Simulation summary

| crystal | space group | case | functional | remark | result |
|---|---|---|---|---|---|
| La₂Mo₂C₃ | C2/m, #12 | (100) in-plane biaxial strain of +3% | TM | doubtful: the average over energy may be far from the value at the Fermi level itself, and can even change the other way | average DOS within approximately ±0.2 eV of the Fermi level 0.430 states/eV per atom |
| AgLi₂IrH₆ | P-3m1, #164 | - | SG4 | - | minimum optical phonon frequency ω_min at the Γ point (imaginary modes negative) -192.9 1/cm; average high-frequency dielectric constant 4.205; polarization-averaged long-wavelength refractive index 2.051; birefringence (ne − no) 0.230 |